First-principles data

Within r²SCAN+rVV10, a loss peak (mostly the Si-O stretch of O bonded to Mo and Si) in the infrared difference spectrum (after less before, reacting groups only, field normal to the surface, 20 cm-1 line width) of the step O-Mo(NMe2)3* → O-MoH(NMe2)2* + MeN=CH2 (earlier: Mo(NMe2)4 binds at O-H and loses NMe2 as HNMe2) on low-cristobalite SiO2(101) (single-silanol coverage: 4.9 nm⁻²) (1.6 nm² per periodic cell) (remark: such values missed their lab check in r2SCAN+rVV10; the product may have lower forms) is found to have a harmonic wavenumber of 1058 1/cm.
Within RPBE//rev-vdW-DF2, the elementary step Ni(C2H5)Cl* + * → Ni(C2H4)Cl* + H* on NiAl(100) with Al termination (remark: this method puts whole depositions too far uphill) is found to have a ΔE of reaction with adsorbates at infinite separation of -0.19 eV.
a substitutional carbon defect (C_Si) near the SiO2-on-SiC interface (4H polytype, (11-20) plane) (interface 1, site 0.9 Å inside 4H-SiC, with 3 C and 1 O nearest neighbours bonded) was studied in HSE06 (remark: one site in one model), where its total spin magnetization in charge state +1 equals 1 μB, its d(C–O), shortest bond of the C atom, q = +1 equals 1.302 Å, its IAO charge of the C atom, charge state +1 equals 0.41 e and its highest Hirshfeld atomic spin density, on C, q = +1 equals 0.55 μB.
An S atom (bonded to 4 F, and to Cu of the surface) of intact adsorbed SF4 on adsorbate-free Cu(111) (adsorbed at a surface density of 1.14 × 10¹⁴ per cm²) was studied in r²SCAN on r²SCAN+rVV10 geometries, where its Q_Bader of S (ground state) equals 2.38 e, its Bader charge on S in the core-hole state, including the charge of the hole equals 1.61 e and its Bader electrons gained by the adsorbate upon core-hole creation (overestimates the charge transfer) equals 1.08.
A Zr-site vacancy in zircon-type ZrSiO4 (total magnetic moment 1 μB for q = +1 and 0 μB for q = 0) was studied in DD-r²SCAN (remark: such values missed their lab check), where its vertical emission energy for radiative electron capture at charge state +1 equals 4.19 eV, its vertical electron photoionization energy of the defect in charge state 0 equals 7.30 eV, its classical (Franck-Condon) emission energy for radiative hole capture at charge 0 equals 0.38 eV and its E_abs for hole photoemission to the valence band from q = +1 (vertical) equals 3.48 eV.
Within HSE06 on r²SCAN geometries, a Ga atom (with a share of the trapped electrons; neighbours O at 1.85, 1.86 and 2.13 Å; nearest metal Ga at 2.41 Å; 2.76 Å from the defect) at interstitial H (charge -1; as a hydroxyl; nearest metals Zn at 2.2 Å, Zn at 2.5 Å, Ga at 2.7 Å, Ga at 2.8 Å and Ga at 3.0 Å) in non-crystalline Ga-Zn oxide of metal composition Ga:Zn = 1:1 (remark: such values missed their lab check; a learned potential made the glass; metals trap two of the electrons) is found to have a ⁷¹Ga QCC (C_Q) of 35.6 MHz and a quadrupolar asymmetry parameter ηQ of 0.71.
Within RPBE on rescaled r²SCAN geometries, an added chlorine atom in amorphous W4N (in one cell, at the most stable site, with nearby atoms W 2.39, W 2.43, W 2.53, W 2.54, W 2.55, W 2.61, W 2.95 Å away, without zero-point energy) (remark: not checked against measurements; a most stable site has a host atom moved to another place, and a lower one may have been missed; a learned potential made the glass) is found to have an incorporation energy per atom at the most stable site (Cl2 gas reference) of 1.37 eV.
Within HSE06 on r²SCAN geometries, a Zn atom (bonded to 4 O; 3.90 Å from the defect) at an O vacancy holding one H (charge +1; as H on metal; the missing O was bonded to 1 Ga and 3 Zn; nearest metals Zn at 1.7 Å, Zn at 2.3 Å, Zn at 2.5 Å, Zn at 2.6 Å and Ga at 3.3 Å) in non-crystalline Ga-Zn oxide of metal composition Ga:Zn = 1:2 (remark: such values missed their lab check; a learned potential made the glass; includes a lasting rearrangement of the glass) is found to have a nuclear quadrupole coupling constant C_Q of ⁶⁷Zn of -39.5 MHz.